Relaxed structures from a DFT study of interstitial H in amorphous In-Sc oxide (In:Sc = 5:1)

They can include metastable forms and reference structures, such as a clean host or a free molecule. Learned potentials proposed many of the starting structures, and made any amorphous part.

A periodic cell (HIn50O90Sc10, charge -1), relaxed in r2SCAN:
151
Lattice="12.4882 0 0 0 12.4882 0 0 0 12.4882" pbc="T T T"
Sc 8.795 10.75 0.056
O 5.724 0.038 0.219
In 4.188 1.607 0.195
In 1.131 0.823 0.332
O 11.485 12.439 0.447
O 11.394 6.949 0.737
In 7.169 7.46 0.904
O 1.519 11.187 0.985
O 9.18 2.167 1.125
O 6.977 5.276 1.079
In 0.874 7.749 1.055
In 7.26 1.214 1.164
O 10.271 9.607 1.177
Sc 5.853 10.609 1.211
O 0.908 5.564 1.335
O 11.395 3.656 1.376
O 2.884 7.496 1.474
O 2.957 0.935 1.7
In 9.277 4.375 1.662
In 2.881 5.176 1.697
O 5.492 8.547 1.669
O 7.796 11.381 1.671
O 5.476 2.407 1.841
In 12.029 10.78 1.8
In 10.904 1.476 1.939
O 0.412 1.331 2.24
In 10.433 7.902 2.534
O 8.309 7.873 2.56
In 2.891 11.577 2.624
O 0.052 8.802 2.674
In 6.107 4.27 2.757
O 5.177 11.634 2.842
O 10.583 11.94 2.92
In 12.388 4.588 2.955
O 10.469 5.744 2.962
O 4.321 5.565 3.119
In 4.096 7.79 3.248
O 7.5 1.046 3.33
O 8.149 3.823 3.318
O 2.092 3.956 3.34
In 1.917 1.919 3.453
O 0.835 11.313 3.6
In 8.549 11.689 3.628
O 3.417 9.874 3.701
In 5.341 1.197 3.788
O 10.936 2.322 3.962
H 6.497 5.619 4.053
O 3.251 0.6 4.293
In 1.435 9.468 4.42
In 11.813 0.087 4.542
O 5.302 3.227 4.498
O 2.406 7.521 4.499
In 8.875 2.281 4.585
In 7.82 8.108 4.567
O 5.615 8.228 4.61
O 10.157 8.217 4.619
O 7.498 10.281 4.75
In 5.275 10.547 4.699
In 3.656 4.428 5.029
O 12.28 4.907 4.973
O 9.553 0.318 5.138
In 10.388 5.873 5.108
O 0.694 1.532 5.272
O 8.367 6.226 5.421
O 5.587 0.062 5.534
In 6.966 4.578 5.572
Sc 11.786 3.102 5.853
O 9.907 3.932 5.942
O 0.453 8.696 6.055
O 7.559 2.594 6.228
O 11.639 11.229 6.161
In 2.52 0.616 6.31
Sc 11.007 8.881 6.333
O 3.022 2.692 6.4
O 2.372 5.305 6.363
O 5.163 5.476 6.414
Sc 1.777 7.166 6.379
O 2.25 10.916 6.39
In 5.321 7.668 6.655
O 5.328 9.97 6.733
O 7.406 8.158 6.791
O 10.666 6.92 7.065
O 9.478 10.009 7.066
In 7.39 10.314 7.052
In 9.992 12.297 7.071
In 6.007 1.108 7.244
O 10.741 1.862 7.383
O 3.33 8.126 7.351
Sc 8.657 6.663 7.508
O 7.806 12.385 7.46
O 0.135 3.873 7.715
O 7.564 4.975 7.651
In 0.567 10.855 7.673
In 9.016 3.296 7.788
Sc 2.283 3.885 7.763
O 3.836 0.082 7.989
O 0.902 0.458 8.043
In 3.679 10.327 7.967
O 5.591 2.877 8.252
Sc 5.664 4.913 8.431
O 1.163 6.824 8.451
O 11.793 9.37 8.51
In 11.888 5.639 8.839
O 5.494 7.044 8.769
In 12.242 2.111 8.902
O 9.903 4.912 8.999
In 3.365 6.965 9.146
In 9.758 9.582 9.124
O 10.267 11.906 9.091
O 3.542 4.876 9.166
O 7.71 10.237 9.241
O 8.51 7.623 9.329
O 1.925 10.213 9.331
O 1.894 2.611 9.42
In 2.442 0.609 9.519
O 8.422 2.136 9.457
In 8.191 12.374 9.583
O 6.157 0.368 9.69
O 4.901 9.784 9.663
In 0.661 8.358 9.865
In 6.616 8.519 10.03
In 6.341 2.422 10.151
O 6.846 4.805 10.226
O 11.415 7.126 10.332
O 0.563 4.751 10.649
In 8.749 5.823 10.562
O 11.199 1.811 10.674
O 2.639 7.825 10.841
Sc 2.509 3.944 10.931
In 5.273 11.396 10.911
O 0.782 12.324 10.889
Sc 11.166 12.241 10.951
O 10.224 10.171 11.071
O 3.444 0.007 11.196
O 4.612 3.044 11.213
In 9.304 2.42 11.425
In 2.106 10.612 11.521
O 8.975 0.068 11.567
O 5.864 7.195 11.635
In 5.694 4.842 11.937
In 10.644 8.317 11.896
O 0.483 9.097 11.909
O 7.248 2.602 12.009
O 9.714 4.529 11.983
O 8.744 7.348 12.032
O 6.984 9.982 11.975
O 2.135 2.593 12.313
In 11.852 5.028 12.273
O 3.675 5.269 12.298
In 4.106 8.058 12.352
O 4.054 10.17 12.437

A periodic cell (HIn50O90Sc10, charge -1), relaxed in HSE06:
151
Lattice="12.4882 0 0 0 12.4882 0 0 0 12.4882" pbc="T T T"
Sc 8.799 10.741 0.055
O 5.721 0.031 0.227
In 4.191 1.59 0.197
In 1.14 0.797 0.346
O 11.499 12.423 0.455
O 11.402 6.957 0.733
In 7.145 7.445 0.903
O 1.526 11.189 1.002
O 9.221 2.142 1.119
O 6.839 5.298 1.062
In 0.874 7.772 1.069
In 7.274 1.212 1.162
O 10.274 9.598 1.164
Sc 5.864 10.623 1.203
O 11.433 3.671 1.404
O 0.913 5.599 1.375
O 2.892 7.51 1.465
O 2.971 0.94 1.721
In 9.353 4.334 1.676
In 2.883 5.213 1.718
O 5.488 8.561 1.66
O 7.811 11.396 1.666
O 5.493 2.386 1.838
In 12.031 10.771 1.811
In 10.925 1.451 1.951
O 0.425 1.333 2.238
O 8.298 7.869 2.545
In 10.422 7.909 2.531
In 2.883 11.586 2.641
In 6.105 4.254 2.747
O 0.042 8.812 2.669
O 5.179 11.633 2.849
O 10.594 11.935 2.936
In 12.41 4.621 2.976
O 10.483 5.76 2.975
O 4.311 5.574 3.14
In 4.097 7.812 3.247
O 7.506 1.052 3.327
O 8.16 3.819 3.265
O 2.092 3.946 3.335
In 1.906 1.918 3.469
O 0.832 11.303 3.611
In 8.549 11.704 3.627
O 3.422 9.897 3.714
In 5.325 1.194 3.757
O 10.927 2.323 3.959
H 6.496 5.59 4.043
O 3.234 0.6 4.307
O 5.288 3.217 4.481
O 2.428 7.554 4.515
In 7.82 8.131 4.55
In 1.457 9.496 4.471
In 11.816 0.066 4.557
In 8.883 2.29 4.555
O 5.618 8.235 4.607
O 10.129 8.253 4.597
O 7.494 10.3 4.744
In 5.285 10.565 4.7
In 3.665 4.424 5.027
O 12.263 4.901 4.981
O 9.547 0.327 5.14
In 10.377 5.885 5.116
O 0.676 1.522 5.274
O 8.356 6.251 5.407
O 5.586 0.103 5.526
In 6.975 4.615 5.568
Sc 11.77 3.1 5.849
O 9.905 3.945 5.941
O 0.424 8.641 6.02
O 7.586 2.638 6.193
O 11.63 11.224 6.173
In 2.52 0.607 6.327
Sc 10.992 8.888 6.316
O 3.002 2.684 6.4
O 2.389 5.303 6.355
O 5.181 5.476 6.415
Sc 1.779 7.16 6.376
O 2.206 10.893 6.39
In 5.311 7.678 6.644
O 5.315 9.991 6.723
O 7.382 8.178 6.78
O 10.605 6.956 7.032
In 6.148 1.215 7.129
O 9.463 10.011 7.066
In 7.378 10.321 7.059
In 9.99 12.302 7.07
O 10.731 1.871 7.376
O 3.332 8.114 7.356
Sc 8.632 6.714 7.497
O 7.814 12.391 7.458
O 0.129 3.869 7.727
O 7.588 4.989 7.653
In 0.551 10.864 7.698
In 9.044 3.332 7.798
Sc 2.276 3.88 7.754
O 3.738 0.029 8.02
In 3.666 10.326 7.973
O 0.86 0.45 8.062
O 5.641 2.871 8.245
Sc 5.684 4.915 8.422
O 1.159 6.807 8.454
O 11.794 9.37 8.505
O 5.494 7.035 8.753
In 12.229 2.102 8.889
In 11.924 5.605 8.914
O 9.938 4.9 9.045
In 3.372 6.941 9.133
In 9.762 9.6 9.113
O 10.259 11.9 9.087
O 3.55 4.858 9.157
O 7.716 10.235 9.232
O 8.499 7.615 9.341
O 1.913 10.192 9.339
O 8.432 2.147 9.439
O 1.886 2.605 9.402
In 2.405 0.602 9.539
In 8.191 12.374 9.585
O 6.181 0.362 9.734
O 4.917 9.796 9.653
In 0.677 8.36 9.862
In 6.608 8.523 10.018
In 6.349 2.409 10.158
O 6.833 4.803 10.237
O 11.45 7.134 10.342
In 8.736 5.801 10.568
O 11.196 1.79 10.655
O 0.559 4.732 10.691
O 2.666 7.805 10.817
Sc 2.51 3.903 10.932
In 5.26 11.405 10.906
O 0.777 12.303 10.904
Sc 11.157 12.232 10.959
O 10.222 10.14 11.066
O 3.437 0.002 11.194
O 4.636 3.037 11.228
In 9.321 2.408 11.417
O 9.008 0.038 11.55
In 2.099 10.618 11.529
O 5.834 7.217 11.622
In 5.626 4.892 11.902
In 10.619 8.29 11.89
O 0.529 9.087 11.908
O 7.294 2.538 11.992
O 9.724 4.519 12.009
O 8.731 7.308 12.041
O 6.992 9.984 11.988
O 2.145 2.523 12.267
In 11.864 5.04 12.309
O 3.61 5.214 12.304
In 4.096 8.097 12.342
O 4.051 10.183 12.423

A periodic cell (HIn50O90Sc10, charge -1), relaxed in r2SCAN:
151
Lattice="12.4882 0 0 0 12.4882 0 0 0 12.4882" pbc="T T T"
In 11.893 4.772 0.026
Sc 9.002 10.789 0.181
O 5.684 12.444 0.169
In 4.023 1.629 0.283
O 2.62 3.322 0.368
In 0.582 0.615 0.539
O 11.192 11.921 0.458
H 1.14 3.017 0.645
O 0.149 2.768 0.654
O 11.428 6.791 0.678
In 7.221 7.721 0.698
In 0.865 7.622 0.931
O 10.152 3.876 0.995
O 6.862 5.32 1.037
O 10.181 9.345 1.133
O 1.449 11.026 1.065
In 7.204 1.039 1.184
Sc 5.84 10.572 1.153
O 2.861 7.581 1.382
O 0.968 5.513 1.546
O 2.464 0.977 1.577
In 2.99 5.035 1.552
O 5.505 8.572 1.645
O 7.812 11.478 1.699
O 5.388 2.2 1.854
In 8.925 5.296 1.919
In 11.969 10.575 1.888
In 10.953 2.539 2.471
In 5.968 4.119 2.532
O 8.335 7.331 2.477
O 12.384 0.936 2.61
In 10.499 7.898 2.6
O 0.072 8.617 2.629
In 2.767 11.616 2.684
O 5.008 11.62 2.803
O 4.516 5.608 2.868
In 4.097 7.712 3.108
O 10.788 5.885 3.205
O 7.433 1.056 3.34
In 1.549 2.074 3.433
O 7.875 4.156 3.42
O 10.573 11.066 3.358
O 2.429 4.001 3.512
In 0.62 5.416 3.617
O 3.381 9.71 3.718
O 0.911 11.099 3.667
In 8.618 11.685 3.669
O 12.317 3.447 3.821
In 5.268 1.19 3.857
O 3.101 0.782 4.156
O 2.115 7.063 4.271
In 1.429 9.181 4.312
In 8.885 2.37 4.364
O 5.393 3.284 4.444
O 5.594 8.112 4.529
In 7.773 8.105 4.511
O 9.904 8.432 4.511
In 11.865 12.364 4.463
O 7.38 10.307 4.676
In 5.191 10.516 4.652
O 9.741 0.496 5.016
In 3.713 4.319 5.172
In 10.393 5.954 5.264
O 8.274 6.191 5.332
O 0.593 1.442 5.383
In 7.006 4.495 5.497
O 5.337 0.07 5.608
O 12.461 5.5 5.629
O 10.113 3.868 5.689
Sc 11.996 3.243 5.941
O 0.376 8.612 5.954
O 7.722 2.602 6.108
Sc 10.912 9.115 6.116
In 2.529 0.588 6.239
O 11.616 11.251 6.226
O 5.251 5.442 6.266
Sc 1.402 6.874 6.402
O 2.242 10.965 6.41
O 3.097 2.603 6.506
O 2.55 5.247 6.623
In 5.226 7.641 6.57
O 5.258 9.94 6.671
O 7.313 8.186 6.76
O 10.377 7.333 6.904
O 9.399 10.147 7.013
In 7.319 10.335 7.021
In 9.944 12.386 7.009
O 3.198 8.077 7.204
O 10.744 1.924 7.399
O 7.726 12.42 7.434
In 5.784 0.959 7.466
Sc 8.585 6.716 7.462
O 7.548 4.937 7.582
In 9.053 3.294 7.667
In 0.561 10.909 7.683
Sc 2.374 3.733 7.938
O 0.248 3.768 7.901
In 3.611 10.262 7.928
O 3.828 0.062 8.076
O 0.898 0.494 8.105
O 5.66 2.847 8.332
Sc 5.726 4.859 8.379
O 9.929 5.131 8.457
O 1.049 6.717 8.473
O 11.822 9.453 8.509
O 5.421 6.996 8.664
In 12.184 1.999 8.958
In 3.253 6.885 8.963
In 9.755 9.505 9.03
O 10.255 11.904 9.031
O 3.628 4.835 9.232
In 11.932 5.391 9.234
O 7.7 10.231 9.214
O 1.949 10.388 9.348
O 8.458 7.599 9.352
O 8.52 2.2 9.487
In 2.365 0.534 9.589
O 4.944 9.87 9.565
In 8.218 12.371 9.576
O 6.196 0.447 9.741
O 1.976 2.599 9.703
In 0.588 8.342 9.808
In 6.555 8.506 9.818
O 11.256 7.204 10.144
O 6.977 4.743 10.198
In 6.533 2.489 10.304
In 8.942 5.724 10.346
O 2.632 7.933 10.606
O 11.3 1.573 10.75
In 5.118 11.497 10.822
O 10.497 4.383 10.894
O 0.809 4.972 10.918
Sc 11.112 12.001 10.919
Sc 2.654 4.118 10.992
O 10.151 10.004 11.015
O 0.732 12.237 11.043
O 3.402 0.137 11.287
In 9.579 2.512 11.402
O 4.861 3.108 11.41
O 9.012 0.006 11.529
O 5.93 7.324 11.489
In 2.042 10.557 11.589
In 5.729 5.112 11.797
In 10.539 8.124 11.868
O 0.458 9.011 11.851
O 3.768 5.68 12.122
O 7.684 2.461 12.248
O 8.855 6.776 12.184
In 4.04 7.971 12.192
O 7.278 9.725 12.284
O 4.087 10.123 12.295

A periodic cell (HIn50O90Sc10, charge -1), relaxed in HSE06:
151
Lattice="12.4882 0 0 0 12.4882 0 0 0 12.4882" pbc="T T T"
In 11.866 4.781 0.032
Sc 9.006 10.782 0.183
O 5.676 12.428 0.18
In 4.018 1.635 0.292
O 2.622 3.323 0.356
O 11.207 11.932 0.45
In 0.581 0.628 0.562
O 0.137 2.769 0.631
H 1.114 3.02 0.624
O 11.44 6.803 0.673
In 7.219 7.723 0.688
In 0.865 7.63 0.945
O 6.875 5.297 1.026
O 10.189 3.943 1.093
O 10.194 9.346 1.129
O 1.444 11.053 1.084
In 7.183 1.033 1.194
Sc 5.846 10.57 1.16
O 2.867 7.61 1.353
In 2.979 5.028 1.537
O 2.467 0.985 1.59
O 0.975 5.528 1.558
O 5.532 8.587 1.657
O 7.825 11.494 1.697
O 5.388 2.201 1.857
In 11.967 10.591 1.883
In 8.911 5.297 1.981
In 10.955 2.567 2.518
In 5.952 4.123 2.53
O 8.343 7.32 2.463
O 12.388 0.97 2.625
In 10.494 7.922 2.613
O 0.065 8.642 2.616
In 2.757 11.628 2.704
O 4.519 5.625 2.785
O 4.992 11.617 2.816
In 4.113 7.724 3.073
O 10.816 5.943 3.248
O 7.42 1.048 3.34
O 10.576 11.127 3.32
In 1.554 2.082 3.449
O 7.842 4.162 3.433
O 2.449 4 3.527
In 0.641 5.423 3.625
O 3.379 9.705 3.727
O 0.911 11.1 3.682
In 8.612 11.676 3.671
O 12.34 3.464 3.836
In 5.267 1.194 3.867
O 3.096 0.789 4.169
O 2.102 7.063 4.253
In 1.423 9.17 4.288
In 8.884 2.344 4.355
O 5.379 3.288 4.437
O 5.594 8.087 4.521
In 7.768 8.104 4.51
O 9.863 8.533 4.483
In 11.861 12.366 4.467
O 7.362 10.31 4.672
In 5.184 10.527 4.661
O 9.713 0.462 5.034
In 3.708 4.281 5.21
In 10.417 5.928 5.283
O 8.293 6.193 5.32
O 0.586 1.435 5.387
In 7.018 4.503 5.492
O 5.326 0.086 5.617
O 0 5.487 5.636
O 10.142 3.877 5.718
Sc 12.009 3.246 5.942
O 0.362 8.595 5.917
O 7.754 2.633 6.088
Sc 10.905 9.12 6.097
In 2.523 0.586 6.246
O 11.616 11.246 6.23
O 5.263 5.422 6.263
Sc 1.403 6.873 6.388
O 2.244 10.981 6.447
O 3.066 2.599 6.521
O 2.567 5.254 6.641
In 5.223 7.631 6.552
O 7.304 8.175 6.744
O 5.259 9.94 6.669
O 10.373 7.332 6.862
O 9.402 10.13 7.024
In 7.324 10.314 7.021
In 9.938 12.373 7.015
O 3.209 8.072 7.188
O 10.73 1.911 7.4
Sc 8.588 6.72 7.447
O 7.705 12.394 7.446
In 5.767 0.93 7.494
O 7.561 4.944 7.583
In 9.062 3.3 7.658
In 0.562 10.912 7.693
O 0.242 3.757 7.911
In 3.617 10.263 7.94
Sc 2.359 3.733 7.951
O 3.824 0.067 8.089
O 0.892 0.486 8.127
O 5.68 2.829 8.331
Sc 5.739 4.843 8.371
O 9.941 5.128 8.482
O 1.04 6.714 8.456
O 11.845 9.455 8.527
O 5.42 6.98 8.639
In 12.174 1.987 8.935
In 3.252 6.85 8.91
In 9.771 9.52 9.036
O 10.243 11.887 9.028
O 3.627 4.819 9.228
In 11.935 5.402 9.238
O 7.709 10.202 9.211
O 8.457 7.586 9.326
O 1.967 10.407 9.363
O 8.499 2.195 9.464
In 2.362 0.539 9.599
O 4.97 9.882 9.558
In 8.204 12.339 9.573
O 1.998 2.6 9.698
O 6.2 0.432 9.762
In 0.613 8.337 9.813
In 6.549 8.482 9.789
O 6.959 4.742 10.203
O 11.295 7.206 10.163
In 6.527 2.478 10.305
In 8.916 5.719 10.341
O 2.65 7.892 10.544
O 11.284 1.565 10.711
In 5.102 11.493 10.834
O 10.43 4.375 10.947
O 0.775 4.942 10.915
Sc 11.11 12.003 10.921
Sc 2.642 4.121 10.991
O 10.172 9.992 11.021
O 0.737 12.258 11.066
O 3.41 0.154 11.287
In 9.561 2.483 11.337
O 4.887 3.101 11.432
O 5.915 7.337 11.485
O 9.025 12.458 11.5
In 2.033 10.588 11.61
In 5.722 5.115 11.803
O 0.531 9.006 11.849
In 10.53 8.111 11.867
O 3.761 5.67 12.107
O 8.834 6.825 12.133
In 4.011 7.967 12.141
O 7.715 2.407 12.243
O 7.288 9.731 12.32
O 4.074 10.111 12.276

A periodic cell (In50O90Sc10), relaxed in r2SCAN:
150
Lattice="12.4882 0 0 0 12.4882 0 0 0 12.4882" pbc="T T T"
Sc 9.05 10.829 0.133
O 5.722 0.023 0.157
In 4.068 1.637 0.269
O 2.623 3.279 0.268
O 11.252 11.978 0.406
In 0.629 0.747 0.489
O 12.173 2.748 0.502
O 11.528 6.798 0.57
In 7.265 7.798 0.703
In 0.915 7.669 0.901
O 6.941 5.252 1.023
O 1.452 11.061 1.033
O 10.237 9.366 1.077
Sc 5.876 10.643 1.12
In 7.268 1.124 1.245
O 2.886 7.629 1.343
In 3.021 4.957 1.45
O 2.5 0.991 1.578
O 1.017 5.512 1.565
O 5.501 8.63 1.588
O 7.884 11.56 1.65
In 8.915 4.793 1.679
In 11.966 10.573 1.835
O 5.41 2.228 1.873
O 9.291 2.631 2.168
In 11.28 2.614 2.324
In 10.438 7.733 2.422
O 8.286 7.58 2.482
O 12.46 0.942 2.613
In 5.945 4.149 2.578
O 0.037 8.574 2.591
In 2.79 11.59 2.634
O 4.52 5.64 2.741
O 5.043 11.625 2.794
O 10.483 5.605 2.857
In 4.131 7.737 3.058
O 10.593 11.06 3.345
O 7.395 1.007 3.42
In 1.656 2.039 3.444
O 2.546 3.955 3.487
O 7.779 4.235 3.537
O 0.925 11.083 3.613
In 8.659 11.707 3.635
In 0.891 5.402 3.656
O 3.386 9.722 3.682
O 12.402 3.477 3.807
In 5.264 1.166 3.858
O 3.135 0.723 4.164
O 2.211 7.097 4.244
In 1.414 9.161 4.217
In 8.731 2.42 4.353
In 7.808 8.133 4.448
In 11.924 12.344 4.431
O 5.421 3.252 4.479
O 5.599 8.13 4.507
O 10.116 8.126 4.488
O 7.434 10.321 4.65
In 5.205 10.502 4.633
O 9.848 0.669 4.862
In 10.333 5.92 5.025
In 3.786 4.247 5.212
O 8.257 6.237 5.343
O 0.639 1.45 5.361
O 12.412 5.637 5.463
O 5.356 0.062 5.622
O 10.091 3.836 5.55
In 7.039 4.529 5.57
Sc 11.979 3.212 5.878
O 0.467 8.662 5.952
O 7.697 2.611 6.197
Sc 10.977 8.932 6.167
O 11.609 11.248 6.177
In 2.58 0.567 6.254
O 5.294 5.43 6.346
Sc 1.49 6.934 6.363
O 2.287 10.959 6.408
O 3.183 2.571 6.526
O 2.485 5.204 6.462
In 5.264 7.661 6.551
O 7.334 8.226 6.699
O 5.29 9.948 6.658
O 9.442 10.034 6.923
In 9.988 12.415 6.907
O 10.458 7.096 6.978
In 7.362 10.357 6.966
O 3.256 8.051 7.197
O 10.776 1.946 7.322
O 7.823 12.426 7.346
In 5.846 1.004 7.426
Sc 8.566 6.816 7.42
In 0.573 10.892 7.618
In 9.084 3.254 7.733
O 7.742 4.97 7.663
O 0.286 3.818 7.755
Sc 2.416 3.767 7.875
In 3.656 10.285 7.932
O 3.87 0.061 8.078
O 0.929 0.48 8.061
O 5.73 2.881 8.329
Sc 5.821 4.88 8.427
O 1.156 6.76 8.417
O 11.842 9.389 8.408
O 5.518 7.021 8.661
In 12.256 2.059 8.856
O 10.296 11.882 8.939
In 3.365 6.925 8.995
In 9.794 9.558 8.984
O 10.15 4.612 9.138
In 12.055 5.498 9.05
O 3.675 4.855 9.159
O 7.74 10.246 9.156
O 8.529 7.584 9.338
O 1.935 10.349 9.328
O 8.513 2.139 9.479
In 8.267 12.37 9.511
In 2.395 0.562 9.554
O 1.981 2.619 9.597
O 4.979 9.857 9.574
O 6.239 0.427 9.669
In 0.672 8.395 9.767
In 6.637 8.528 9.849
O 11.364 7.179 10.12
O 7.016 4.752 10.233
In 6.535 2.461 10.309
In 8.962 5.714 10.512
O 11.296 1.63 10.582
O 2.668 7.931 10.62
O 0.766 4.888 10.783
In 5.162 11.518 10.806
Sc 2.69 4.074 10.94
Sc 11.172 12.054 10.858
O 10.215 10.075 10.958
O 0.781 12.328 11.011
O 3.441 0.165 11.248
In 9.562 2.369 11.386
O 4.86 3.125 11.363
O 9.093 0.062 11.465
O 5.971 7.329 11.508
In 2.066 10.624 11.573
In 5.741 5.117 11.808
In 10.651 8.201 11.79
O 0.476 9.059 11.807
O 3.771 5.685 12.056
O 8.891 7.02 12.119
O 7.647 2.448 12.207
O 9.912 4.375 12.172
In 4.095 8.035 12.191
O 7.289 9.817 12.219
O 4.106 10.187 12.28
In 12.065 4.791 12.478
